{"formula": "TaWMoP3", "sg": "R3, No. 146", "xc": "HSE", "lowest optical phonon at the zone centre (negative if imaginary) [cm⁻¹]": 158.2}
{"formula": "Ni2Cu2Al", "sg": "I4/mmm, No. 139", "case": "biaxially strained by -1% in the (001) plane", "xc": "HSE", "remark": "doubtful: it relaxed to a cell whose proportions differ from the given one's by over 8%", "theoretical band gap [eV]": 0.00}
{"formula": "In5GaAsPSb4", "sg": "Cm, No. 8", "xc": "r²SCAN", "mean distance from As to its 4 nearest neighbours [Å]": 2.646, "mean distance from P to its 4 nearest neighbours [Å]": 2.613}
{"formula": "Ga5N3O3", "sg": "Pmm2", "xc": "vdW-DF-cx", "theoretical band gap [eV]": 1.46}